According to DFT (PBEsol), TaTiIr2Rh2Zn2 (P-4m2) (periodic 1/1 multilayer) (remark: doubtful: the average over energy may be far from the value at the Fermi level itself, and can even change the other way) has a N(E) within ~0.4 eV of EF of 0.301 states/eV per atom.
According to vdW-DF-C09, Hf3GeN (Cmcm) has a N(E) within ~0.4 eV of EF of 0.409 states/eV per atom.
According to DFT (PBEsol), Ti2MgZnGa2 (P-3m1) (periodic 2/2 multilayer) has a N(E) within ~0.4 eV of EF of 0.581 states/eV per atom, an isotropic shear modulus μ (Hill approximation) of 72.61 GPa, an aggregate Young's modulus Y (VRH) of 177.2 GPa, a νH of 0.220, a longitudinal sound speed in the polycrystalline material of 5.947 km s⁻¹ and a polycrystalline shear wave velocity of 3.564 km s⁻¹.
At the TM level, MgCdTeSe (P4/mmm) (periodic 3/3 multilayer) shows a N(E) within ~0.4 eV of EF of 0.141 states/eV per atom.
According to DFT (PBEsol), Zr8Rh2CuAg (Pmma) (periodic 2/2 multilayer) has a N(E) within ~0.4 eV of EF of 0.657 states/eV per atom.
At the v2-sregTM level, SrMg3Ag2 (P6/mmm) shows a N(E) within ~0.4 eV of EF of 0.535 states/eV per atom.
According to DFT (r2SCAN), MgHfZr (P21/m) (periodic 2/2 multilayer) has a N(E) within ~0.4 eV of EF of 0.633 states/eV per atom.
According to hybrid DFT (HSE06), Sn2Bi2Te3Se3 (Pm) (periodic 1/1 multilayer) has a N(E) within ~0.4 eV of EF of 0.318 states/eV per atom.
At the HLE17 level, Y4PdPtAl2 (Pmm2) (periodic 1/1 multilayer) shows a N(E) within ~0.4 eV of EF of 0.982 states/eV per atom.
According to DFT (PBEsol), Ti4MnCr (Cmme) (periodic 2/2 multilayer) has a N(E) within ~0.4 eV of EF of 1.488 states/eV per atom, a spin polarisation in the vicinity of the Fermi level of -4.49 % and a maximum local spin moment of 0.560 μ_B.
At the WC level, TaPtSe3Te (P3m1) shows a N(E) within ~0.4 eV of EF of 0.363 states/eV per atom.
According to DFT (r2SCAN), NbMoWAl (P4/mmm) (periodic 1/1 multilayer) has a N(E) within ~0.4 eV of EF of 0.793 states/eV per atom.
At the hybrid DFT (HSE06) level, Ga4AsPSb2 (C2/m) (1 + 1 superlattice) shows a N(E) within ~0.4 eV of EF of 0.349 states/eV per atom.
At the DFT (PBEsol) level, La2ZnCdSi2 (Pc) (periodic 2/2 multilayer) shows a N(E) within ~0.4 eV of EF of 0.632 states/eV per atom.
At the r²SCAN+rVV10 level, NiPdB (P4/nbm) (periodic 2/2 multilayer) shows a N(E) within ~0.4 eV of EF of 0.523 states/eV per atom.
According to hybrid DFT (HSE06), LaAuIn3 (I4mm) has a N(E) within ~0.4 eV of EF of 0.247 states/eV per atom.
At the optB88-vdW level, PdAl (Pnma) shows a N(E) within ~0.4 eV of EF of 0.263 states/eV per atom.
According to DFT (LDA), ordered ZnSe0.5S0.5 (P4/nmm) (periodic 4/4 multilayer) has a N(E) within ~0.4 eV of EF of 0.261 states/eV per atom.
At the LAK level, orthorhombic PtSi shows a N(E) within ~0.4 eV of EF of 0.226 states/eV per atom.
According to DFT (PBEsol), YGaGe (P2/c) (periodic 2/2 multilayer) has a N(E) within ~0.4 eV of EF of 0.398 states/eV per atom.
At the r²SCAN+rVV10 level, CuO (P42/mmc) shows a N(E) within ~0.4 eV of EF of 0.561 states/eV per atom.
At the DFT (PBEsol) level, ZrTiPt2Si4 (C2/m) (periodic 2/2 multilayer) shows a N(E) within ~0.4 eV of EF of 0.308 states/eV per atom.
According to DFT (PBEsol), Ta2NiRh (P2/m) (periodic 4/4 multilayer) has a N(E) within ~0.4 eV of EF of 0.952 states/eV per atom.
At the DFT (r2SCAN) level, NbPd2Al (P63/mmc) shows a N(E) within ~0.4 eV of EF of 0.570 states/eV per atom.
According to DFT (PBEsol), Fe3Pt4Ni (I4/mmm) has a N(E) within ~0.4 eV of EF of 0.907 states/eV per atom, a spin polarisation in the vicinity of the Fermi level of -34.67 %, a maximum local spin moment of 3.065 μ_B, a magnetocrystalline anisotropy per atom (positive favours an easy axis over an easy plane) of 0.989 meV atom⁻¹, a magnetocrystalline anisotropy energy per unit volume (positive values favor an easy axis) of 11.93 MJ/m³ and an orbital magnetic moment μL of the most magnetic species of 0.073 μ_B.
At the BLYP level, IrGa2 (C2/m) shows a N(E) within ~0.4 eV of EF of 0.275 states/eV per atom.
According to optB86b-vdW, TaAlSi (Pmn21) (periodic 2/2 multilayer) has a N(E) within ~0.4 eV of EF of 0.342 states/eV per atom.
According to DFT (PBEsol), La2PdPtGa2N2 (P21/m) (periodic 2/2 multilayer) has a N(E) within ~0.4 eV of EF of 0.339 states/eV per atom.
At the DFT (PBEsol) level, MgNbFeCo (P4/nmm) (1 + 1 superlattice) shows a N(E) within ~0.4 eV of EF of 0.508 states/eV per atom.
At the MVS level, NbRu3 (P63/mmc) shows a N(E) within ~0.4 eV of EF of 1.141 states/eV per atom.
According to DFT (r2SCAN), ZrRu2SiGe (Pmmn) (periodic 2/2 multilayer) (remark: doubtful: the k-mesh, or the interpolation on it, may be too coarse) has a N(E) within ~0.4 eV of EF of 0.412 states/eV per atom.
At the DFT (r2SCAN) level, Pd2Pt2NiCu3 (P4/mmm) (periodic 2/2 multilayer) shows a N(E) within ~0.4 eV of EF of 0.752 states/eV per atom, a spin polarisation in the vicinity of the Fermi level of -28.65 %, a maximum local spin moment of 1.101 μ_B and an orbital magnetic moment μL of the most magnetic species of 0.074 μ_B.